Calculated properties

Within PET-OMat-S (machine-learned potential), rhombohedral CuNi2Co [R3m] is found to have a compression modulus of 187 GPa. trigonal ScInN2 [P3m1] was studied in MACE-MPA-0 (machine-learned potential), where its compression modulus equals 110 GPa. hexagonal GaY5N6 [P-6m2] was studied in MACE-MPA-0+D3(BJ) (machine-learned potential), where its compression modulus equals 117 GPa. orthorhombic NbHf2CN2 [Imm2] was studied in PET-OMat-S (machine-learned potential), where its compression modulus equals 253 GPa.